With r²SCAN+rVV10, we obtain for initially clean amorphous HfO2 after adsorption of 0.8 HF/nm² (cell area 1.20 nm²) (remark: one patch of a glass that a learned potential made) a number of broken back bonds in the cell of 0.0.